Task: estimate the vdW-DF3-opt2 result for TiHg2I6 in No. 2.
Answer: calculated density 6.33 g/cm^3 and energy above the convex hull of competing phases 47 meV atom⁻¹

Task: estimate the r2SCAN meta-GGA result for V6NiSn in Pm-3.
Answer: magnetic moment per atom 0.5 μ_B/atom

Task: estimate the r²SCAN+U result for FeF2 (ferrous fluoride) in No. 12.
Answer: spin polarisation of the current along its most favourable direction 0.0 %, maximum altermagnetic splitting ΔE_max 0.00 eV and mean altermagnetic band splitting 0.000 eV

Q: What does HSE06 hybrid DFT give for Mg(NO3)2 in Pa-3?
A: The calculated minimum direct band gap is 5.97 eV.